1. ceria (CeO2) (Fm-3m, cubic), Li atom occupying a Ce lattice site: r2SCAN (remark: this charge state isn't settled) Bader charge of the Li atom (defect charge +3) 0.91 e